Calculations on the (110) C5Ta2TiW2 surface (I4/mmm) (d_slab = 6.6 Å) with DFT-PBEsol yield a surface energy of 1.68 J/m2.
Calculations on the (010) face of iridium(III) selenide (Ir2Se3) (Pbcn) (d_slab = 9.5 Å) with LAK (remark: doubtful: it includes the strain energy of another functional's geometry) yield a surface energy of 0.97 J/m2.
With PBE+D3, we obtain for the (100) surface of CsLiBr2 (P4/nmm) (7.8 Å film) (remark: doubtful: it includes the strain energy of another functional's geometry) a surface energy of 0.29 J/m2.
With PET-OMat-S (machine-learned potential), we obtain for the (100) surface of orthorhombic TiNiSi (Pnma) (12.3 Å film) a surface energy of 2.51 J/m2.
With SCAN, we obtain for the (110) zinc blende aluminum antimonide surface (d_slab = 8.8 Å) (remark: doubtful: it includes the strain energy of another functional's geometry) a surface energy of 0.68 J/m2.
Calculations on the (001) tetragonal scheelite bismuth vanadate surface (I4_1/a) (d_slab = 11.6 Å) with PET-MAD-S 1.6 (machine-learned potential) yield a surface energy of 0.42 J/m2.
With PBE+D3(BJ), we obtain for the (110) face of orthorhombic tridymite (silica) (C222_1) (d_slab = 4.4 Å) (remark: doubtful: it includes the strain energy of another functional's geometry) a surface energy of 0.63 J/m2. Experimentally, SiO2 (phase not stated) has a mean surface energy of 0.287 J/m².
With r2SCAN+D3(BJ)-ATM, we obtain for the (100) ordered In0.8Ga0.2Sb surface (I-4m2) (d_slab = 7.0 Å) (remark: doubtful: it includes the strain energy of another functional's geometry) a surface energy of 0.58 J/m2.
With SevenNet-l3i5 (machine-learned potential), we obtain for the (110) ordered Mg0.75Zn0.25O surface (P4/mmm) (d_slab = 4.2 Å) a surface energy of 0.78 J/m2.
Calculations on the (001) surface of WMo2 (Cmcm) (11.1 Å film) with DFT-PBEsol yield a surface energy of 3.28 J/m2.
Calculations on the (100) AuZr2 surface (I4/mmm) (d_slab = 8.3 Å) with rev-vdW-DF2 (remark: doubtful: it includes the strain energy of another functional's geometry) yield a surface energy of 1.98 J/m2.
Calculations on the (110) chalcopyrite copper gallium diselenide surface (d_slab = 11.9 Å) with DFT-PBE (remark: doubtful: it includes the strain energy of another functional's geometry) yield a surface energy of 0.31 J/m2.
With SevenNet-l3i5 (machine-learned potential), we obtain for the (001) face of silver perrhenate (AgReO4) (I4_1/a) (d_slab = 5.7 Å) a surface energy of 0.12 J/m2.
With DFT-PBE, we obtain for the (11-20) ordered In0.5Ga0.5P surface (R-3m) (d_slab = 3.8 Å) a surface energy of 0.37 J/m2.
With PW91, we obtain for the (11-20) Al2NP surface (R3m) (d_slab = 3.4 Å) a surface energy of 0.51 J/m2.
With optB86b-vdW, we obtain for the (001) N2NbTi surface (I4_1/amd) (d_slab = 8.6 Å) (remark: doubtful: it includes the strain energy of another functional's geometry) a surface energy of 1.67 J/m2.